Computed values

(10-10)-cut slab of B4 (wurtzite, P63mc) ZnO with 6 cationic layers and vacuum on both sides, 2×1 surface unit cell, area 34 Å², NH3 adsorbed on both sides, 1 on each
functional: one-shot HSE06 on r²SCAN+rVV10 orbitals and geometries
remark: not checked against measurements; sensitive to the arrangement of H; the k-mesh can miss a band edge
ionization energy (IE) on the side with the higher vacuum energy: 5.00 eV
ionization energy of the surface with the lower vacuum level: 4.97 eV
electron affinity χ on the side with the higher vacuum level: 2.35 eV
electron affinity (E_vac − EC), lower-E_vac surface: 2.32 eV
calculated E_gap (counting any surface states): 2.6 eV

gas-phase cleavage of the parent ion SbCl3(OH2)⁺ into the fragment ion SbCl2(OH2)⁺ and atomic Cl
functional: ωB97M-V//ωB97X-D3(BJ)
remark: not checked against measurements
dissociation energy D_0: 0.90 eV

AlN (wurtzite, P6_3mc), (0001) film, -2% epitaxial strain
functional: r²SCAN+rVV10
V per cation: 20.13 Å³
c/a ratio: 1.652
mean wurtzite internal parameter u: 0.3763
mean biaxial stress (tension positive): -10.7 GPa

asymmetric (3 -2 5)/(-4 1 -5) GB (θ = 96°) in NiSi with the MnP structure
functional: r²SCAN
remark: not checked against measurements; a lower structure may exist
grain-boundary energy γGB: 1.08 J/m²